crystal; system; method; remark; stable charge with the Fermi level at the VBM of bixbyite In2O3 [e]; stable charge with the Fermi level at the CBM of bixbyite In2O3 [e]
interstitial O near the interface of amorphous Al2O3 on bixbyite In2O3(001); 0.4 Å into the amorphous Al2O3 from interface 2, bonded to 2 Al + 1 In at charge +2, bonded to 4 Al at charge -2; hybrid DFT (HSE06); "one site in one model; shallow levels aren't counted; the defect moves or rebonds away from this site; its depth differs with its charge; a lower state of another sort isn't counted"; 2; -2